Simulation summary

With PW91, we obtain for a Mg2Zn3S3Se2(11-20) slab (R3m) (film thickness 5.9 Å) a CBM depth below vacuum of 2.98 eV. Calculations on a SrBiO2I(100) slab (Cmcm) (film thickness 8.8 Å) with r²SCAN yield a CBM depth below vacuum of 4.38 eV.